Computed values

## bare (100) face of TiN, (ethylcyclopentadienyl)(pyrrolyl)ruthenium adsorbed on a full inhibitor layer of aniline (bound by aniline → C6H6N* + ½ H2; 4.5 per nm²), less one molecule per cell,, 1.78 nm² periodic slab model
rev-vdW-DF2//r2SCAN+rVV10 results
remark: not checked against measurements
molecular adsorption energy (negative if bound): -0.53 eV